| Crystal | Symmetry | Method | Orientationally averaged effective hole mass (harmonic average) [m₀] |
|---|---|---|---|
| C10H9IN2O | P-1 | r2SCAN+D3(BJ) | 2.969 |
| MgPb3S4 | Pmm2, orthorhombic | MS0 | 0.173 |
| CdAgTlS2 | P2/c, monoclinic | DFT-LDA | 0.863 |
| HgMgS2 | Pmc2_1, orthorhombic | AM05 | 0.493 |